a-InGaZnO4 (cooling rate 270 K/ps), Ga atom (bonded to 4 O at 1.83 to 1.96 Å), quenched structure 3, no defects by HSE06 on r2SCAN geometries (remark: such values missed their lab check; a learned potential made the glass) -> ⁷¹Ga C_Q 21.0 MHz